Simulation summary

1. α-Al₂O₃ [No. 167], Ni_{Al} center, N↑ − N↓ equivalent to 0 μB at q = +1 and 1 μB at q = 0: DD-r²SCAN transition level ε(1+/0) measured from the VBM 1.90 eV, transition level ε(1+/0) measured down from the CBM 8.25 eV
2. hexagonal 2H-MoS₂ (P63/mmc) with S sites 2.08% occupied by I (7.7×10²⁰ dopants/cm³), bulk layered structure, periodically repeated neutral impurities, r2SCAN+rVV10 lattice of the pure host, spin-orbit coupling not included: LAK on r²SCAN+rVV10 geometries (remark: not checked against measurements; its carriers are neither clearly free nor bound) energy of the K conduction valley above the CBM, undoped host 0.039 eV, doping-induced change in the energy of the K electron valley above the conduction band edge 0.104 eV